Se2TeZn3 (Imm2) (biaxially strained by -3% in the (001) plane) was studied in LC-ωPBE, where its theoretical bandgap equals 6.70 eV. Within MS2, Al2GaZr (I4/mmm) (in the unit cell of ZrAl2Si) is found to have a theoretical bandgap of 0.00 eV.